{"compound": "α-Al2O3", "space_group": "R-3c", "system": "Ca on Al's site next to interstitial Cu, charge +1, spin 1/2, about C1 symmetry, nucleus: Cu with 6 O at 1.86 to 2.03 Å and 2 Al at 2.23 to 2.27 Å, part of the defect and with the most spin", "method": "r²SCAN on HSE06 geometries", "remark": "transition-metal guests' couplings missed their lab check; the orbital term is left out, and may be large", "dipolar ⁶³Cu hyperfine coupling A_dip (A∥ = A_iso + 2A_dip) [MHz]": 257}